First-principles data

crystal & symmetry & theory & magnetization M [μ_B/atom] \\
\hline
Nb2FeSi2 & C2/m & DFT-r2SCAN & 0.00 \\